DFT results

CrAsTe (space group Pca21) by HSE06 -> cell volume per atom 21.7 Å^3/atom
Ta4RhCo (space group P4/mcc), (101) surface, 3.9 Å film by r2SCAN -> electron work function 4.06 eV
Sr₂RuCuZn₆ (space group C2/m) by r2SCAN -> density of electronic states g(E) within roughly 0.4 eV on either side of the Fermi level 0.419 states/eV per atom
ordered BeGe₀.₅Si₀.₅As₂ (space group I-4) by r2SCAN -> volumetric mass density 4.480 g/cm³, average nearest-neighbor distance 2.292 angstrom, unit-cell edge length a 5.371 angstrom, c lattice constant 10.75 angstrom, average nearest-neighbor distance around As (CN = 4) 2.329 angstrom
AgLiMnAsTe₄ (space group I-4) by PBEsol -> density of electronic states g(E) within roughly 0.4 eV on either side of the Fermi level 0.295 states/eV per atom, spin polarisation of the electronic states near the Fermi level 48.31 %, largest on-site spin moment 3.664 μB, excess enthalpy over a mechanical mixture of I-42m AgLi₂AsTe₄ and I-42m AgMn₂AsTe₄ -47.72 meV/atom
ordered Mg₀.₈Zn₀.₂S₀.₂Te₀.₄Se₀.₄ (space group P1) by r2SCAN+rVV10 -> cell volume per atom 27.1 Å^3/atom
Sb₂Se₂Te (space group R3m), Cl_Se defect (6-fold site), site fraction 1/14 by r2SCAN+D3(BJ) -> calculated largest spacing between adjacent energy levels near the Fermi level 0.526 eV, calculated energy gap between occupied and unoccupied states 0.000 eV
α′-Ag₃In, vanadium-on-Ag substitution, site fraction 1/24 by PBEsol (remark: doubtful) -> energy of substitution 1.14 eV
ordered GeSe₀.₂₅Te₀.₇₅ (space group Cm), V_Se⁰ defect, simulation box of 32 atoms by PBEsol0 (remark: doubtful) -> calculated largest spacing between adjacent energy levels near the Fermi level 0.844 eV, calculated energy gap between occupied and unoccupied states 0.844 eV
HgZn2SSe2 (space group Cm), (010) surface, 6.0 Å film by r2SCAN+D4+SOC -> ionisation energy 5.88 eV
ordered OsSbTe₀.₅S₀.₅ (space group P-1) by HSE06 -> average nearest-neighbor distance around S (CN = 4) 2.491 angstrom
IrRh2Pt (space group P4/mmm), Mn substituting for Rh, 1 in 16 by HSE06 -> density of electronic states g(E) within roughly 0.4 eV on either side of the Fermi level 0.769 states/eV per atom, largest on-site spin moment 4.221 μB